First-principles data

InGaAlN$_3$ in Cm, no. 8, ordered Cm structure with 57% unlike-atom pairs | GGA-PBE (remark: doubtful: it includes the strain energy of another functional's geometry) | total energy with respect to the Cm configuration with 71% unlike-atom pairs 2.621 meV per atom
Cd3SSeTe in No. 8, Cm ordered phase, 57% dissimilar pairs | GGA-PBEsol | total energy with respect to the Cm configuration with 71% unlike-atom pairs 1.700 meV per atom
InGaAlP$_3$ in Cc, no. 9 | DFT-LDA (remark: doubtful: it includes the strain energy of another functional's geometry) | total energy with respect to the Cm configuration with 71% unlike-atom pairs -0.986 meV per atom
InGaAlAs$_3$ in Cm, no. 8, ordered Cm structure with 57% unlike-atom pairs | GGA-PBEsol (remark: doubtful: it includes the strain energy of another functional's geometry) | total energy with respect to the Cm configuration with 71% unlike-atom pairs -0.266 meV per atom
InGaAlSb$_3$ in Cm, no. 8, ordered Cm structure with 57% unlike-atom pairs | LAK (remark: doubtful: it includes the strain energy of another functional's geometry) | total energy with respect to the Cm configuration with 71% unlike-atom pairs 6.197 meV per atom